Task: estimate the ωB97M-V//r²SCAN+rVV10 result for the reaction O-H* + InMe3 → O-InMe2* + CH4 (first ligand exchange) on hydroxylated monoclinic-phase ZrO2(-111) slab with 2.3 on-top OH, 2.3 bridging OH and 2.3 H2O per nm² (cell cross-section 1.33 nm² parallel to the surface) (remark: not checked against measurements).
Answer: overall reaction energy, from separated reactants to separated products -2.23 eV, E_rxn with the gaseous product still adsorbed, relative to the separated reactants -2.44 eV and energy of desorption of the gaseous product 0.21 eV

Q: What does r²SCAN+rVV10 give for the reaction Si-OH + CH3OH → Si-OCH3 + H2O of one molecule with one Si-OH bond in amorphous SiO2 with one OH group to six Si (modelled as Si36O75H6) (at one 1.61 Å bond picked as typical, with the attacked Si bonded to 4 O, and the leaving O to 1 H and 1 Si at an angle of 122° to the bond) (remark: this method missed its lab check on reaction energies; the glass is a bond-switching model)?
A: The ΔG_r (byproduct removed to the gas phase, T = 25 °C, p_i = 1 bar for every gas) is 0.18 eV, the ΔG_r (byproduct removed to the gas phase, T = 400 °C, p_i = 1 bar for every gas) is 0.29 eV and the ΔG_r (byproduct removed to the gas phase, T = 900 °C, p_i = 1 bar for every gas) is 0.44 eV.

Q: What does harmonic transition-state theory on RPBE//rev-vdW-DF2 give for the reaction Sc(Me-amd)Cp2* → Sc(CH3NC(CH3)NCH2)Cp2* + H* on Al/Sc-terminated Al3Sc(111) precovered with 3.4 C2H5 per nm² (2.03 nm² cell, Me-amd: N,N'-dimethylacetamidinate) (remark: may be too fast, as any rise to the separated fragments isn't counted)?
A: The log10 of the unblocked reaction probability per gas-surface encounter at 300 °C (no blocking by the layer) is -25.5.

Q: What does r²SCAN + one-dimensional multiphonon theory with HSE06 coupling give for cobalt incorporated on the aluminum sublattice (Co_Al) in rhombohedral lanthanum aluminate (N↑ − N↓ equivalent to 2 μB at q = 0 and 3 μB at q = -1, higher-lying local minimum at q = 0) (remark: a lower electronic state was found; such values missed their lab check badly, and real capture can be far faster)?
A: The direct nonradiative multiphonon electron capture cross section at T = 300 K, initial charge state 0 is 2.3e-21 cm².

Q: What does harmonic transition-state theory on r²SCAN+rVV10//rev-vdW-DF2 give for the reaction Cu(Cp)* → Cu* + (Cp)* on Cu(111) (remark: the same calculation in rev-vdW-DF2 missed its lab check on barriers)?
A: The log10(k_f/s⁻¹) at 200 °C is 7.6, the log10(k_f/s⁻¹) at 300 °C is 8.4, the log10(k_f/s⁻¹) at 400 °C is 9.0 and the common logarithm of the rate constant of the back reaction in s⁻¹ per site, at 300 °C and unit coverages is 9.6.

Task: estimate the r2SCAN meta-GGA result for an O atom (bonded to 4 In; 3.86 Å from the defect) at interstitial H (charge +1; as a hydroxyl; nearest metals In at 2.5 Å, Ga at 2.5 Å, Zn at 2.9 Å, In at 2.9 Å and In at 3.1 Å) in amorphous 5:1:3 indium-gallium-zinc oxide (remark: not checked against measurements; a learned potential made the glass; includes a lasting rearrangement of the glass; without the cell's charged background, about 0.2 eV higher per unit of positive charge; with the core hole its sign may differ).
Answer: initial-state chemical shift of the O 1s binding energy from its mean in the defect-free film 0.18 eV and defect-induced initial-state shift in the O 1s binding energy of the same atom 0.03 eV

Task: estimate the rev-vdW-DF2 result for SiH3N(CH3)2 on the Si-terminated PtSi(011) surface (axes b < a < c) with a precoverage of 6.3 Cl per nm² (1.58 nm² of surface per periodic cell) (remark: this method missed its lab check on clean surfaces; it binds differently on the clean surface).
Answer: adsorption energy penalty vs. the clean surface (positive = weaker binding) 1.03 eV

Q: What does harmonic transition-state theory on optB88-vdW//rev-vdW-DF2 give for the reaction Mo(PhEt)* + O* → Mo* + cyclo[C(CH2CH3)(O)CHCHCHCHCH]* on Mo(321) (PhEt: ethylbenzene) (remark: the same calculation in rev-vdW-DF2 missed its lab check on barriers; an adsorbate's ring lies on the surface, and has nearly left its metal; the saddle is only one stage's, and another may be higher; the barrier may be too low, as DFT didn't follow the whole path; DFT didn't follow the whole path)?
A: The base-10 logarithm of the per-site forward rate constant in s⁻¹ at 200 °C and unit coverages is -13.1, the base-10 logarithm of the per-site forward rate constant in s⁻¹ at 300 °C and unit coverages is -8.6 and the base-10 logarithm of the per-site forward rate constant in s⁻¹ at 400 °C and unit coverages is -5.4.

Task: estimate the HSE06-D3(BJ)//r²SCAN+rVV10 result for the reaction Y* + 3 F* + 2 SiI4(g) → Y vacancy + YFI2(g) + 2 SiFI3(g) at a top Y atom (originally bonded to 3 O and 3 F) on fluorinated (111) surface of cubic bixbyite Y2O3, 3.1 F atoms/nm² (simulation cell with a 1.94 nm² cross-section parallel to the surface) (remark: r2SCAN+rVV10 missed its lab check on which materials etch).
Answer: overall reaction energy, normalised to the number of atoms removed 7.72 eV

Task: estimate the PBEsol on r²SCAN+rVV10 geometries result for a shorted capacitor of monoclinic (P21/c) Hf0.5Zr0.5O2 (001) between N-ended TiN(111) electrodes (8 cation planes thick, ordered alloy, clamped to the polar phase's lattice, twofold axis a along the polar phase's long axis, rock-salt TiN strained to fit the film, abrupt single-domain model) (remark: not checked against measurements; an electrode reconstructed).
Answer: magnitude of the normal component of the electric field within the film 0.6 MV/cm

Q: What does r2SCAN meta-GGA give for BAs:Se (F-43m, [Se] = 2.3×10²¹ cm⁻³, 6.25% of the As sublattice) (neutral dopants on a regular lattice, r2SCAN cell of the dopant-free crystal) (remark: the same calculation in HSE06 missed its lab check)?
A: The [m_opt(SOC) − m_opt(no SOC)]/m_opt(no SOC) for the rigid-band pristine host with the same number of electrons is 0.0 %.

Q: What does r2SCAN meta-GGA give for an O atom (bonded to 3 In; 3.43 Å from the defect) at an O vacancy with one H 2.5 Å away (charge -1; as H on metal; the missing O was bonded to 4 In; the metals nearest to the vacant site are In at 1.9 Å, In at 2.0 Å, In at 2.0 Å, In at 2.4 Å and In at 3.7 Å) in amorphous In-Ga-Zn oxide (In:Ga:Zn = 4:1:1) (remark: such values missed their lab check; a learned potential made the glass; the structure isn't a minimum in HSE06; it may ionize in a larger cell; metals trap two of the electrons, and in HSE06 such forms are almost never as stable as charge +1; includes a lasting rearrangement of the glass)?
A: The oxygen-17 quadrupolar coupling C_Q is 6.29 MHz and the electric field gradient asymmetry parameter is 0.25.

Q: What does ωB97M-V//ωB97X-D3(BJ) give for the gas-phase dissociation SeH(NHtBu)⁺ → SeH⁺ + NHtBu (remark: not checked against measurements; the ion is at best metastable)?
A: The ΔE of dissociation at 0 K is 4.27 eV.

Q: What does r²SCAN+rVV10 give for a free-standing 6-cation-layer film of BCT-AlN (P42/mnm) with (100) faces (indexed with a = 5.3 Å, b = 5.3 Å, c = 3.1 Å, (2×1) slab, each surface with 2 adsorbed HF per 33 Å²) (remark: not checked against measurements; sensitive to the arrangement of H)?
A: The magnitude of the vacuum-level step across the film is 0.00 eV and the shift in bulk-based ionization potential from the bare-slab value (averaged over both surfaces) is 2.32 eV.

Q: What does HSE06 hybrid DFT give for the lithium–tungsten complex (Li_Zn–W_In) in monoclinic IGZO (InGaZnO4) (P2/m) (Ga and Zn ordered in rows, charge +1, spin 1/2, on the In site with 6 O at a mean 2.19 Å, about C1 symmetry, nucleus: In with 6 O at 2.14 to 2.26 Å, 3.34 Å from the atom with the most spin) (remark: sensitive to the k-mesh; the isotropic part lacks core polarization)?
A: The smallest-magnitude principal component of the indium-115 hyperfine interaction is 374 MHz, the ¹¹⁵In A-tensor principal component (middle in magnitude) is 376 MHz and the A(¹¹⁵In) principal value (largest in magnitude) is 392 MHz.

Task: estimate the LDA on r²SCAN+rVV10 geometries result for Y dopant on the Hf site at the 180° (010) domain wall in orthorhombic Pca2_1 Hf0.5Zr0.5O2 (tetragonal pattern kept, polar layers in register, cation planes ordered alternately along c, -2% biaxial strain transverse to the polar axis, charge -1, defect at (0, 0, 0) (non-polar parent cell), 1 defect per 53 Å² of wall, path with O staying inside its cation tetrahedron) (remark: not checked against measurements; the wall slides freely from some places; uncorrected for its images' field, which can attract the wall).
Answer: overall barrier to wall passage through the defect, lower-barrier direction 0.565 eV and overall barrier to wall passage through the defect, higher-barrier direction 0.572 eV

Q: What does HSE06 hybrid DFT give for S on O's site next to Ta on Hf's site in monoclinic HfO2 (P21/c) (charge -1, spin 1, on the O site with 3 Hf at a mean 2.08 Å, about C1 symmetry, nucleus: Ta with 6 O at 2.14 to 2.24 Å and 1 S at 2.33 Å, part of the defect and with the most spin)?
A: The N↑ − N↓ in the atom's Voronoi cell is 1.249 electrons, the s-orbital spin population in the atom's PAW sphere is 0.140 electrons, the integrated p spin density inside the atomic PAW sphere is 0.003 electrons, the d-orbital spin population in the atom's PAW sphere is 1.183 electrons and the f-orbital spin population in the atom's PAW sphere is 0.001 electrons.

Task: estimate the r²SCAN molecular dynamics result for the recoil ejection of Ga(NH2) from the surface of NH2/H-terminated GaN(10-10) surface, with one NH2 atop every topmost Ga and one H atop every topmost N (T = 0 K, supercell area 0.99 nm², one trajectory following a 12.65 eV outward normal recoil of the whole Ga(NH2) species, with its Ga atom 2.47 Å deeper than the topmost atom and 3 Ga–N bonds to the surface) (remark: may be off, as the trajectory didn't conserve energy well).
Answer: spin magnetic moment within the atom-centered spheres of the Ga(NH2) at 144.14 fs into the trajectory 0.07 Bohr magnetons, spin magnetic moment within the atom-centered spheres of the Ga(NH2) at 202.39 fs into the trajectory 0.00 Bohr magnetons and spin magnetic moment within the atom-centered spheres of the Ga(NH2) at 263.3 fs into the trajectory 0.00 Bohr magnetons

Task: estimate the r²SCAN ΔSCF on r²SCAN+rVV10 geometries result for a surface O atom (bonded to Si, and to Ge of the adsorbate; 0.3 Å below the adsorbate-free surface's top heavy atom; one of 2 alike) beside the adsorbed product of the step O-H* + O-GeH3* → (O)2GeH2* + H2 (earlier: Ge2H6 binds at O-H and loses GeH3 as GeH4; GeH3 = germyl) on amorphous SiO2 with 4.1 OH per nm² (coverage 0.69 per nm²) (remark: its lab check passed, but had no case like this; one small patch, and a learned potential made the glass; the surface is metastable, as it has a lower form; the product may have lower forms).
Answer: binding energy E_b of the oxygen 1s level with respect to the vacuum level of the surface without adsorbates (calibrated to one measured line) 537.80 eV, O 1s chemical shift referenced to the substrate's own O 1s line -0.40 eV, O 1s initial-state shift vs. the substrate line -0.29 eV and O 1s final-state shift vs. the substrate line -0.11 eV

Q: What does r²SCAN on HSE06 geometries give for the sodium–scandium complex (Na_Sr–Sc_Ti) in tetragonal strontium titanate (I4/mcm) (charge -1, spin 1/2, about C1 symmetry, nucleus: Sr with 12 O at 2.63 to 2.88 Å, 2.87 Å from the atom with the most spin) (remark: this charge is never the stable one; some of the distortion may be the host's own; the isotropic part lacks core polarization)?
A: The isotropic hyperfine interaction constant A_iso for ⁸⁷Sr is 3.44 MHz and the ⁸⁷Sr anisotropic hyperfine coupling b (A∥ = a + 2b) is -0.13 MHz.

Task: estimate the RPBE on rescaled r²SCAN geometries result for one F atom captured by the N monovacancy in trigonal divanadium nitride (V2N) (P-31m) (lowest-energy N site, F with 6 V neighbours, incl. vacancy formation energy, F from HF with H2 as by-product, μ(N) from elemental N) (remark: not checked against measurements).
Answer: dissolution energy neglecting zero-point vibrations 4.55 eV and solution energy including r2SCAN zero-point energy 4.50 eV

Q: What does HSE06 on r²SCAN+rVV10 geometries give for layered hexagonal (held flat) AlN with Ca on 8.33% of the cation sites and Ti on 8.33% of the cation sites (clamped to the wurtzite phase's (0001) plane at -1% biaxial strain, one quasi-random Al40Ca4Ti4N48 cell) (remark: this method missed its lab check)?
A: The calculated E_gap (counting any defect levels) is 2.18 eV.

Q: What does ωB97M-V//ωB97X-D3(BJ) give for the gas-phase dissociation PH(NEt2)2 → PH(NEt2) + NEt2 (remark: not checked against measurements)?
A: The bond dissociation energy at 0 K is 2.82 eV.

Task: estimate the r²SCAN + transition-state theory with a kT/h prefactor result for a Si dangling bond (backed by three Si, a centre of the Pb family) near the interface of SiO2 on Si(001) (model 3) (0.9 Å into the Si from interface 1, total charge 0, reaction: Si-H + H2O → Si-OH + H2) (remark: one path at one site in one model; not checked against measurements).
Answer: zero-point-corrected log10 of the reverse reaction rate in s⁻¹ at 125 °C -9.5 and zero-point-corrected log10 of the reverse reaction rate in s⁻¹ at 400 °C -0.1